First-principles data

crystal, system, theory, remark, result
"indium gallium oxide (amorphous, 1 In per 2 Ga)", "O atom (neighbours Ga at 1.86 Å (which has 4 O), Ga at 1.88 Å (3 O), Ga at 2.00 Å (5 O); 3.51 Å from the defect) at an O vacancy holding one H (charge 0; as H on metal; the missing O was bonded to 2 In and 2 Ga; nearest metals Ga at 1.8 Å, In at 2.0 Å, In at 2.3 Å, Ga at 2.5 Å and Ga at 3.7 Å)", HSE06 on r2SCAN geometries, a learned potential made the glass; it may ionize in a larger cell; this form is never the stable one in HSE06, net s spin on the atom (in its PAW sphere) 0.005 electrons; net p spin on the atom (in its PAW sphere) 0.049 electrons
a-InGaZnO₄ at a low density of 5.24 g/cm³, "In atom (neighbours O at 2.09, 2.14, 2.15, 2.19, 2.25 and 2.36 Å; nearest metal Ga at 2.97 Å; 5.24 Å from the defect) at an O vacancy holding one H (charge 0; as H on metal; the missing O was bonded to 1 In and 2 Zn; nearest metals Zn at 1.6 Å, Zn at 2.0 Å, In at 2.1 Å, Zn at 3.8 Å and In at 4.0 Å)", HSE06 on r2SCAN geometries, a learned potential made the glass; it may ionize in a larger cell; this form is never the stable one in HSE06, net s spin on the atom (in its PAW sphere) 0.009 electrons; net p spin on the atom (in its PAW sphere) 0.003 electrons; net d spin on the atom (in its PAW sphere) 0.001 electrons
amorphous In-Ga-Zn oxide (In:Ga:Zn = 5:1:6), "In atom (neighbours O at 2.08, 2.11, 2.14, 2.17 and 2.20 Å; nearest metal Zn at 3.06 Å; 4.86 Å from the defect) at an O vacancy with one H 2.7 Å away (charge 0; as H on metal; the missing O was bonded to 2 In and 2 Zn; the metals nearest to the vacant site are In at 2.0 Å, Zn at 2.0 Å, In at 2.2 Å, Zn at 2.7 Å and Ga at 3.6 Å)", r²SCAN, a learned potential made the glass; this form is never the stable one in HSE06, net s spin on the atom (in its PAW sphere) 0.001 electrons; net p spin on the atom (in its PAW sphere) 0.001 electrons; net d spin on the atom (in its PAW sphere) 0.000 electrons
amorphous In-Ga-Zn oxide (In:Ga:Zn = 2:1:2), "Ga atom (neighbours O at 1.79, 1.85 and 1.96 Å; nearest metal Zn at 2.88 Å; 1.83 Å from the defect) with the most spin in its sphere at an O vacancy with one H 3.8 Å away (charge 0; as H on metal; the missing O was bonded to 2 In and 1 Zn; the metals nearest to the vacant site are Zn at 1.6 Å, Ga at 1.8 Å, Zn at 2.2 Å, Zn at 3.1 Å and In at 3.1 Å)", LAK on r2SCAN geometries, a learned potential made the glass; this form is never the stable one in HSE06, net s spin on the atom (in its PAW sphere) 0.078 electrons; net p spin on the atom (in its PAW sphere) 0.089 electrons; net d spin on the atom (in its PAW sphere) 0.014 electrons
amorphous In-Ga-Zn oxide (In:Ga:Zn = 1:3:2), "H atom (neighbours Ga at 1.58 Å (which has 4 O), Zn at 2.09 Å (4 O); nearest O at 2.66 and 2.70 Å) at an O vacancy with one H 3.6 Å away (charge 0; as H on metal; the missing O was bonded to 1 Ga and 3 Zn; the metals nearest to the vacant site are Zn at 1.4 Å, Ga at 1.8 Å, Ga at 3.2 Å, Zn at 3.4 Å and Ga at 3.6 Å)", HSE06 on r2SCAN geometries, a learned potential made the glass; this form is never the stable one in HSE06, net s spin on the atom (in its PAW sphere) 0.000 electrons
amorphous In-Ga-Zn oxide (In:Ga:Zn = 2:3:1), "Ga atom (neighbours O at 1.80, 1.85 and 1.93 Å; nearest metal In at 2.99 Å; 1.68 Å from the defect) with the most spin in its sphere at an O vacancy with one H 2.3 Å away (charge 0; as H on metal; the missing O was bonded to 2 In and 1 Ga; the metals nearest to the vacant site are Ga at 1.7 Å, In at 1.8 Å, In at 2.5 Å, Ga at 2.9 Å and Zn at 3.1 Å)", LAK on r2SCAN geometries, a learned potential made the glass; this form is never the stable one in HSE06, net s spin on the atom (in its PAW sphere) 0.048 electrons; net p spin on the atom (in its PAW sphere) 0.064 electrons; net d spin on the atom (in its PAW sphere) 0.009 electrons
amorphous In-Ga-Zn oxide (In:Ga:Zn = 1:3:6), "H atom (neighbours Ga at 1.64 Å (which has 3 O), In at 2.06 Å (5 O); nearest O at 2.52 and 2.70 Å) at an O vacancy with one H 2.8 Å away (charge 0; as H on metal; the missing O was bonded to 2 In, 1 Ga and 1 Zn; the metals nearest to the vacant site are In at 1.2 Å, Zn at 1.9 Å, Ga at 2.5 Å, In at 3.2 Å and Zn at 3.4 Å)", HSE06 on r2SCAN geometries, a learned potential made the glass; it may ionize in a larger cell; this form is never the stable one in HSE06, net s spin on the atom (in its PAW sphere) 0.005 electrons
"gallium zinc oxide (amorphous, 2 Ga per 1 Zn)", "O atom (neighbours Ga at 1.86 Å (which has 4 O), Ga at 1.90 Å (4 O), Ga at 1.92 Å (2 O); 2.77 Å from the defect) at an O vacancy holding one H (charge 0; as H on metal; the missing O was bonded to 2 Ga and 1 Zn; nearest metals Zn at 1.7 Å, Ga at 2.1 Å, Ga at 2.5 Å, Ga at 3.0 Å and Ga at 3.2 Å)", LAK on r2SCAN geometries, a learned potential made the glass; it may ionize in a larger cell; this form is never the stable one in HSE06, net s spin on the atom (in its PAW sphere) 0.007 electrons; net p spin on the atom (in its PAW sphere) 0.045 electrons
non-crystalline In–Ga–Zn oxide with [In]:[Ga]:[Zn] = 1:4:1, "Ga atom (neighbours O at 1.78, 1.84 and 1.95 Å; nearest metal Zn at 2.56 Å; 1.5 Å from the defect) with the most spin in its sphere at an O vacancy with one H 3.7 Å away (charge 0; as H on metal; the missing O was bonded to 3 Ga; the metals nearest to the vacant site are Ga at 1.5 Å, Zn at 2.1 Å, Ga at 2.6 Å, Ga at 3.1 Å and In at 4.0 Å)", r²SCAN, a learned potential made the glass; this form is never the stable one in HSE06, net s spin on the atom (in its PAW sphere) 0.064 electrons; net p spin on the atom (in its PAW sphere) 0.097 electrons; net d spin on the atom (in its PAW sphere) 0.019 electrons
"indium zinc oxide (amorphous, 1 In per 2 Zn)", "Zn atom (neighbours O at 1.90, 1.91 and 1.94 Å; nearest metal In at 2.97 Å; 1.89 Å from the defect) at an O vacancy with one H 2.0 Å away (charge 0; as H on metal; the missing O was bonded to 2 In and 2 Zn; the metals nearest to the vacant site are Zn at 1.9 Å, In at 2.0 Å, In at 2.2 Å, Zn at 3.0 Å and Zn at 3.3 Å)", HSE06 on r2SCAN geometries, a learned potential made the glass; it may ionize in a larger cell; this form is never the stable one in HSE06, net s spin on the atom (in its PAW sphere) 0.016 electrons; net p spin on the atom (in its PAW sphere) 0.025 electrons; net d spin on the atom (in its PAW sphere) 0.011 electrons
"gallium zinc oxide (amorphous, 1 Ga per 5 Zn)", "Zn atom (neighbours O at 1.87, 1.91, 1.95 and 2.31 Å; nearest metal Zn at 2.59 Å; 4.52 Å from the defect) at an O vacancy holding one H (charge 0; as H on metal; the missing O was bonded to 5 Zn; nearest metals Zn at 2.0 Å, Zn at 2.2 Å, Zn at 2.2 Å, Zn at 2.4 Å and Zn at 2.5 Å)", HSE06 on r2SCAN geometries, a learned potential made the glass; it may ionize in a larger cell; this form is never the stable one in HSE06, net s spin on the atom (in its PAW sphere) 0.004 electrons; net p spin on the atom (in its PAW sphere) 0.003 electrons; net d spin on the atom (in its PAW sphere) 0.001 electrons
"indium gallium oxide (amorphous, 1 In per 1 Ga)", "In atom (neighbours O at 2.06, 2.08, 2.09, 2.13 and 2.18 Å; nearest metal Ga at 3.00 Å; 5.25 Å from the defect) at an O vacancy holding one H (charge 0; as H on metal; the missing O was bonded to 1 In and 2 Ga; nearest metals Ga at 1.8 Å, In at 2.1 Å, Ga at 2.8 Å, In at 3.5 Å and Ga at 3.7 Å)", r²SCAN, a learned potential made the glass; it may ionize in a larger cell; this form is never the stable one in HSE06, net s spin on the atom (in its PAW sphere) 0.003 electrons; net p spin on the atom (in its PAW sphere) 0.001 electrons; net d spin on the atom (in its PAW sphere) 0.001 electrons